First-principles data

Crystal  Symmetry  System  Method  Remark  Result
In4AlN5  Cm  (010) surface, 3.4 Å film  hybrid DFT (HSE06)  doubtful: the cells may differ in a second way, such as a distortion that only some of them made, so their differences needn't come from the stated change  theoretical minimum direct energy gap 2.016 eV
TaRh2  Pnma  (001) surface, 12.3 Å film  DFT (r2SCAN)  -  theoretical VBM–CBM gap 0.00 eV
CoPSe  P213  (001) surface, 13.8 Å film  r2SCAN+rVV10  -  electron affinity χ 4.86 eV
BaAg2Al  -  thin (11-20)-oriented layer, approximately 11 Å thick, indexed in the ordered unit cell, with Au on the outermost Ag sites  DFT-PBEsol  -  DOS near EF (about ±0.2 eV) 0.738 states/eV per atom
Ba2CrNbO6  Fm-3m  cobalt replacing chromium (Co_Cr), 1 out of 4  r2SCAN+rVV10  not the ground state; doubtful: the moment doesn't fit the electron count, so bands are partly filled on this k-mesh  net spin magnetic moment per cell 12.69 μ_B; largest single-site spin moment (m_max) 3.014 μ_B
Cu3SbS4  Pmn21  Cr substituting for Sb, 1 in 4  DFT (r2SCAN)  -  DOS near EF (about ±0.4 eV) 0.361 states/eV per atom; near-EF spin polarization 14.43 %; net spin magnetic moment per cell 1.561 μ_B; largest single-site spin moment (m_max) 2.252 μ_B
Sr5Bi3  P6_3/mcm  potassium replacing strontium (K_Sr) (14-fold site), 1 out of 20  DFT-PBEsol  -  DOS near EF (about ±0.4 eV) 0.311 states/eV per atom
Sc2TiRh5B2  P4/mbm  selenium replacing boron (Se_B), 1 out of 8  vdW-DF  doubtful: it includes the strain energy of another functional's geometry  substitutional energy 2.27 eV